Crystal, Space group, Functional, in-plane ρ_0 × λ (⊥ c) [10⁻¹⁶ Ω m²], (ρλ)_c [10⁻¹⁶ Ω m²], Voigt-Reuss-Hill Poisson ratio ν_VRH, v_L (polycrystal) [km s⁻¹], Polycrystalline shear wave velocity [km s⁻¹], Debye temperature (elastic) [K]
BaLaZn2Si2, P-3m1, PBEsol, 16.91, 44.62, 0.222, 4.745, 2.837, 325.2